[LAK + Boltzmann transport with a constant mean free path] Nb5Se4 (I4/m), r2SCAN structure (remark: not checked against measurements): Δρ_⊥/ρ_0 (orbital, averaged over three axes, Bλ = 100 T·nm) = 3.2 %, Δρ_⊥/ρ_0 (orbital, averaged over three axes, Bλ = 1000 T·nm) = 71 %, longitudinal orbital MR (three-axis average, field × mean free path = 100 T nm) = 1.8 %, longitudinal orbital MR (three-axis average, field × mean free path = 1000 T nm) = 30 %